## Cd$_{8}$S$_{2}$Te$_{3}$Se$_{3}$ (No. 1)
DFT-LDA results
remark: doubtful: it includes the strain energy of another functional's geometry
formation energy referenced to the Pmn21 phases of Cd$_{4}$SSe$_{3}$ and Cd$_{4}$STe$_{3}$: 5.115 meV per atom